First-principles data

Formula, Theory, Valence band offset Ev(MoSe₂) − Ev(Sr₃Ti₂O₇) [eV], Conduction band offset Ec(MoSe₂) − Ec(Sr₃Ti₂O₇) [eV]
hexagonal MoSe₂(0001)/tetragonal Sr₃Ti₂O₇(001) interface, r2SCAN+rVV10 with HSE06 band edges, 0.0224, -2.03